Simulation summary

AlN, substitutional Y on the Al site, charge +1, spin 1/2, about Cs symmetry, nucleus: Al with 4 N at 1.86 to 1.90 Å, 5.27 Å from the atom with the most spin, mean of 2 alike
functional: HSE
remark: the isotropic part lacks core polarization
principal ²⁷Al hyperfine value (smallest in size): 2.11 MHz
principal ²⁷Al hyperfine value (middle in size): 2.33 MHz
principal ²⁷Al hyperfine value (largest in size): 2.70 MHz

alpha-Al$_{2}$O$_{3}$, substitutional Ca on the Al site complexed with substitutional Mg on the Al site, charge -1, spin 1/2, about C1 symmetry, nucleus: Al with 6 O at 1.85 to 1.98 Å, 1.85 Å from the atom with the most spin
functional: HSE
remark: the isotropic part lacks core polarization
principal ²⁷Al hyperfine value (smallest in size): -10.2 MHz
principal ²⁷Al hyperfine value (middle in size): -13.1 MHz
principal ²⁷Al hyperfine value (largest in size): -13.4 MHz